Calculated properties

At the DFT (PBEsol) level, trigonal Mg$_2$CdZn$_3$O$_6$ (magnesium cadmium zinc oxide) in No. 156 (+0.8% biaxial strain in the (10-10) plane) (remark: without LO-TO splitting) shows a top zone-centre optical mode of 601 cm^-1.

At the AM05 level, B1 chromium monocarbide shows an average DOS within approximately ±0.4 eV of the Fermi level of 0.916 states/eV per atom, a spin polarization P close to the Fermi level of 43.08 % and a largest single-site spin moment (m$_{max}$) of 1.184 μB.

According to DFT (r2SCAN), hexagonal HfZr$_2$ intermetallic in No. 191 (-1% biaxial strain in the (0001) plane) has an out-of-plane strain normal to (0001) of 0.392 %.

According to DFT (r2SCAN), orthorhombic TiNbWAg intermetallic in No. 47 has a calculated band gap E$_g$ of 0.0 eV.

At the SevenNet-0 (machine-learned potential) level, rhombohedral AsLaSSr in No. 160 shows an E$_{form}$ of -1.8 eV atom⁻¹.

At the PET-OMat-S (machine-learned potential) level, tetragonal Ir$_2$CdAl intermetallic in No. 123 shows a G$_{Hill}$ of 86.87 GPa, an isotropic Young's modulus in the Voigt–Reuss–Hill (VRH) scheme of 224.9 GPa, an elastic tensor component C$_{11}$ of 299.2 GPa, an elastic tensor component C$_{12}$ of 118.6 GPa, an elastic tensor component C$_{13}$ of 140.3 GPa and an elastic tensor component C$_{33}$ of 247.4 GPa.

According to HSE06+D3(BJ), rhombohedral tin(IV) sulfide in No. 166 (+1.5% uniaxial strain along [1-100]) has a volume of 22 Å³ per atom.

At the DFT (r2SCAN) level, LaRu2B2 in I4/mmm shows a volume of 16 Å³ per atom.

According to DFT (PBEsol), CaAg3Ge in P4mm has a B$_0$ of 70 GPa.

According to DFT (r2SCAN), AlGeP in P3m1 has a lowest zone-center optical phonon frequency (negative if imaginary) of 75.78 cm^-1.

At the PET-OMAD-S (machine-learned potential) level, SrMg2InSn in I4mm (+1.8% shear strain between [110] and [001]) (remark: without LO-TO splitting) shows a top zone-centre optical mode of 231 cm^-1.

According to DFT (r2SCAN), hexagonal SnFe$_3$Ge$_2$ (tin iron germanide) in No. 191 (-0.5% uniaxial strain along [11-20]) has a volume of 16 Å³ per atom.